Simulation summary

- Sc4GeO8(100) surface [C2/m], 15.1-Å-thick slab: DFT (PBEsol) ionization potential 7.89 eV
- Ag3Pd(0001) surface [P6_3/mmc], 11.6-Å-thick slab: r2SCAN meta-GGA (remark: doubtful) work function 4.56 eV
- Ge5Si(10-10) surface [P-62m], slab thickness 11.9 Å, H-passivated: HSE06 hybrid DFT ionization potential 4.69 eV
- Cs2NaMnH6 [P-3m1]: r2SCAN+rVV10 largest spin moment on one atom 1.723 μB
- RhSi3As2 [P1], substitutional Fe on the Rh site (site 2 of 2), 1 out of 6: ωB97X theoretical widest gap near the Fermi level 5.270 eV, theoretical gap between filled and empty levels 5.270 eV, net spin moment of the cell 1 μB, largest spin moment on one atom 1.480 μB
- TiSi3TaC5 [P3m1], Zr substituting for Ta, 1 in 4: HISS density of states within about 0.4 eV of the Fermi level 0.162 states/eV per atom
- Al4Ta2Zr(101) surface [I4/mmm], 8.4-Å-thick slab: HSE06 hybrid DFT work function 4.50 eV
- Mo2SeTe3 [P2/m], sheet, 4 layers: HSE12 theoretical smallest direct gap 1.567 eV
- CrNi7 [Fm-3m], neutral C interstitial, 32-atom cell: BEEF-vdW density of states within about 0.4 eV of the Fermi level 1.455 states/eV per atom, spin polarisation near the Fermi level -6.67 %, net spin moment of the cell 17.01 μB, largest spin moment on one atom 2.082 μB
- ordered BaAs1.5P1.5 [Cm]: r2SCAN meta-GGA theoretical band gap 0.75 eV
- SnBa2Te3(11-20) surface [P-3m1], 9.5-Å-thick slab: r2SCAN+SOC (remark: doubtful: it includes the strain energy of another functional's geometry) surface energy 0.37 J/m2
- HfZrN2 [Pmmn], (010) surface, 4.5 Å film: DFT (PBEsol) work function 2.83 eV
- VMo3S3Te5 [P1], neutral S self-interstitial, 24-atom host supercell: HSEsol (remark: doubtful: the cells may differ in a second way, such as a distortion that only some of them made, so their differences needn't come from the stated change) density of states within about 0.4 eV of the Fermi level 0.209 states/eV per atom
- Cu22Zn2Zr3Mg9 [Cm], closely spaced impurity pair: r2SCAN meta-GGA density of states within about 0.4 eV of the Fermi level 0.389 states/eV per atom, interaction energy of the pair (negative for attraction) 0.101 eV
- CaF2 [P-62m], neutral F vacancy (4-fold site), 54-atom cell: AK13 net spin moment of the cell 0.999 μB, largest spin moment on one atom 0.068 μB
- NiFeSe4(010) surface [P2_1/c], 11.6-Å-thick slab: DFT-LDA magnetic moment 0.00 μB/atom